We ran r²SCAN on Lu4PdPt3Si4 (space group C2, #5) and found that its mean distance from Pt to its 3 nearest neighbours is 2.350 Å and its mean distance from Pd to its 3 nearest neighbours is 2.355 Å.
When Lu4Pd3PtSi4 (space group C2) is calculated with r²SCAN, the mean distance from Pt to its 3 nearest neighbours is 2.349 Å and the mean distance from Pd to its 3 nearest neighbours is 2.352 Å.